Simulation summary

CaTi2O4 in Cmcm | DFT (r2SCAN) (remark: doubtful: the average over energy may be far from the value at the Fermi level itself, and can even change the other way) | density of states within about 0.4 eV of the Fermi level 0.419 states/eV per atom
scandium vanadium boride (ScV₃B₈) in P6/mmm, neutral B-site vacancy (v(B)) (site 2 of 2), 48-atom simulation cell | hybrid DFT (HSE06) | density of states within about 0.4 eV of the Fermi level 0.234 states/eV per atom
HfAgZn intermetallic in P6̄2m, neutral Ag antisite on the Hf site (Ag(Hf)), 27-atom simulation cell | hybrid DFT (HSE06) | density of states within about 0.4 eV of the Fermi level 0.494 states/eV per atom
Nb₂NiAl₃ intermetallic in P6₃/mmc | hybrid DFT (HSE06) | density of states within about 0.4 eV of the Fermi level 0.322 states/eV per atom
Y₅Ge₂O₁₂ in C2/m | hybrid DFT (HSE06) | density of states within about 0.4 eV of the Fermi level 0.469 states/eV per atom
Ag₆ZnGa₅ intermetallic in C2/m, neutral Ag antisite on the Ga site (Ag(Ga)) (next to 6 Ag and 6 Ga), 36-atom simulation cell | DFT (PBEsol) | density of states within about 0.4 eV of the Fermi level 0.327 states/eV per atom
ZrTa3Al2C2 in P3m1, neutral Zr vacancy, 32-atom cell | r²SCAN+SOC | density of states within about 0.4 eV of the Fermi level 0.305 states/eV per atom
FePt₂Ni intermetallic in P4/mmm | DFT (PBEsol) | density of states within about 0.4 eV of the Fermi level 0.944 states/eV per atom | spin polarisation near the Fermi level -51.61 % | largest spin moment on one atom 3.179 μB
FeCo₃Ni₈ intermetallic in P3̄1m | GAM | density of states within about 0.4 eV of the Fermi level 1.107 states/eV per atom | spin polarisation near the Fermi level -74.22 % | largest spin moment on one atom 2.969 μB
LaPd₄Al intermetallic in Cmmm | DFT (r2SCAN) | density of states within about 0.4 eV of the Fermi level 0.338 states/eV per atom
Hf2Ga2Al in Fdd2, neutral Ga-on-Al antisite, 30-atom cell | AM05 | density of states within about 0.4 eV of the Fermi level 0.489 states/eV per atom
ScCo₄Zn intermetallic in F4̄3m, neutral Co antisite on the Sc site (Co(Sc)), 24-atom simulation cell | DFT (PBEsol) | density of states within about 0.4 eV of the Fermi level 1.184 states/eV per atom | spin polarisation near the Fermi level -57.99 % | net spin moment of the cell 22.42 μB | largest spin moment on one atom 1.802 μB
hafnium niobium germanide (Hf₂NbGe₂) in P4/mbm | LAK | density of states within about 0.4 eV of the Fermi level 0.419 states/eV per atom
lanthanum vanadium nickel phosphide (LaVNiP₂) in I4̄m2, Ca on the La site (Ca(La)), sublattice concentration 1/5 | hybrid DFT (HSE06) | density of states within about 0.4 eV of the Fermi level 0.203 states/eV per atom | spin polarisation near the Fermi level 70.54 % | net spin moment of the cell 8.897 μB | largest spin moment on one atom 1.802 μB
CaCuAs in P-6m2, neutral As vacancy, 24-atom cell | DFT (r2SCAN) | density of states within about 0.4 eV of the Fermi level 0.270 states/eV per atom
La₂Pt₂SbP in P3m1 | r²SCAN+SOC | density of states within about 0.4 eV of the Fermi level 0.369 states/eV per atom
Sc₃PtAu₂In₃ intermetallic in P31m, Cd on the Au site (Cd(Au)), sublattice concentration 1/6 | hybrid DFT (HSE06) | density of states within about 0.4 eV of the Fermi level 0.302 states/eV per atom
scandium copper germanide (ScCuGe) in P6̄2m, In on the Ge site (In(Ge)) (next to 6 Cu and 3 Sc), In doping level: 11.1% | DFT (r2SCAN) | density of states within about 0.4 eV of the Fermi level 0.253 states/eV per atom
Hf₃Co₂Ga₄ intermetallic in P3 | BEEF-vdW | density of states within about 0.4 eV of the Fermi level 0.515 states/eV per atom
magnesium yttrium silicide (Mg₂YSi₂) in P4/mmm, neutral Y-site vacancy (V(Y)), 30-atom simulation cell | DFT (PBEsol) | density of states within about 0.4 eV of the Fermi level 0.315 states/eV per atom
Sc₃ZrGe₂C₂ in P3m1, Hf on the Zr site (Hf(Zr)), sublattice concentration 1/4 | DFT (PBEsol) | density of states within about 0.4 eV of the Fermi level 0.300 states/eV per atom
CrWOs6 in P-3m1 | SG4 | density of states within about 0.4 eV of the Fermi level 0.789 states/eV per atom
TiCo₂Al₂ intermetallic in I4/mmm, Nb on the Ti site (Nb(Ti)), sublattice concentration 1/5 | hybrid DFT (HSE06) (remark: doubtful: it relaxed to a cell whose proportions differ from the given one's by over 8%) | density of states within about 0.4 eV of the Fermi level 0.394 states/eV per atom | spin polarisation near the Fermi level -13.77 % | net spin moment of the cell 16.62 μB | largest spin moment on one atom 1.842 μB
titanium tungsten silicide (TiWSi) in Pnma | r²SCAN+SOC | density of states within about 0.4 eV of the Fermi level 0.431 states/eV per atom
vanadium aluminum carbide (V₅Al₂C₃) in R3̄m, neutral C-site vacancy (v(C)) (site 2 of 2), 40-atom simulation cell | optPBE-vdW | density of states within about 0.4 eV of the Fermi level 0.552 states/eV per atom
platinum palladium nickel silicide (Pt₃PdNi₂Si₆) in Pmm2 | DFT (r2SCAN) | density of states within about 0.4 eV of the Fermi level 0.251 states/eV per atom | shear modulus (Hill average) 75.59 GPa | Young's modulus (Hill average) 199.2 GPa | Poisson's ratio (Hill average) 0.318 | longitudinal speed of sound in a polycrystal 5.317 km/s | transverse speed of sound in a polycrystal 2.747 km/s
HfZrSbAs in P3̄m1, Zn on the As site (Zn(As)) (next to 6 Zr), sublattice concentration 1/8 | r²SCAN+SOC | density of states within about 0.4 eV of the Fermi level 0.395 states/eV per atom
RuAl6 in Cmcm, In substituting for Al (site 3 of 3), 1 in 24 | DFT (PBEsol) | density of states within about 0.4 eV of the Fermi level 0.282 states/eV per atom
potassium ruthenium bromide (K₂RuBr₆) in Fm3̄m | DFT (PBEsol) | density of states within about 0.4 eV of the Fermi level 0.473 states/eV per atom | spin polarisation near the Fermi level -68.55 % | largest spin moment on one atom 1.323 μB
TaRu₆Al₅ intermetallic in Cmmm, neutral Ru-site vacancy (V(Ru)) (next to 6 Al, 6 Ru and 2 Ta), 36-atom simulation cell | DFT (r2SCAN) | density of states within about 0.4 eV of the Fermi level 0.592 states/eV per atom
SrNiCuZn intermetallic in R3m, Co on the Ni site (Co(Ni)), sublattice concentration 1/8 | DFT (PBEsol) | density of states within about 0.4 eV of the Fermi level 0.547 states/eV per atom
VPd₂Cu intermetallic in Cmmm | DFT (PBEsol) | density of states within about 0.4 eV of the Fermi level 0.854 states/eV per atom